DFT results

## IrSn in P6/mmm
r2SCAN results
mean interband ε2 from 800 to 2500 nm: 9.0

## SrLaAu2Ge2 in Imm2
r2SCAN results
bulk modulus: 71 GPa

## monoclinic FePt4 in C2
r2SCAN results
states at the Fermi level: 0.61 per eV per atom

## monoclinic TlCr3Se5 in C2/m
r2SCAN results
elastic constant (C46): -1.7 GPa

## monoclinic Zn3V2TeO10 in P2_1/c
r2SCAN results
hole mass (at 17° from the normal to the bc plane): 2.5 m_e
hole mass (along b): 5.3 m_e
hole mass (at 17° from c): 6.1 m_e

## rhombohedral K2SrBe2Cl8 in R-3m
r2SCAN results
quadrupole coupling size (Sr): 46.9 MHz
highest NQR line (Sr): 7.81 MHz
field gradient Vzz (Be): -0.074 ×10²¹ V/m²
field gradient's asymmetry (Be): 0.00
quadrupole coupling size (Be): 0.095 MHz
highest NQR line (Be): 0.048 MHz

## orthorhombic LiSrIn2Cl5 in Cmc2_1
r2SCAN+rVV10 results
nearest neighbours (Li–Cl): 2.32 Å
nearest neighbours (Sr–Cl): 2.87 Å
nearest neighbours (In–Cl): 3.03 Å

## orthorhombic ordered In2Se0.5S2.5 in Pmmn
HSE06 results
computed least direct gap: 1.27 eV
computed band gap with spin-orbit coupling: 1.27 eV

## tetragonal PbBi2O6 in P4_2/mnm
r2SCAN results
absorption of a small sphere in water (400 to 700 nm): 9.9 μm²/μm³
absorption of a small sphere in water (700 to 1350 nm): 14 μm²/μm³

## trigonal Ca2Mg12Al7 in P-3
r2SCAN results
width of hyperbolic range: 0.00 eV
mean interband ε2 from 800 to 2500 nm: 45

## LiNpSb2O8 in Cmmm, 121Sb Mössbauer spectrum
r2SCAN results
isomer shift against InSb (Sb): 7.80 mm/s
quadrupole coupling (Sb): -3.02 mm/s
field gradient Vzz (Sb): 6.88 ×10²¹ V/m²
field gradient's asymmetry (Sb): 0.55

## rhombohedral K2TlScBr6 in R3
r2SCAN+rVV10 results
energy above hull: 46 meV/atom
cohesive energy: 3.48 eV/atom
density: 3.80 g/cm³
formation energy with spin-orbit coupling: -1.727 eV/atom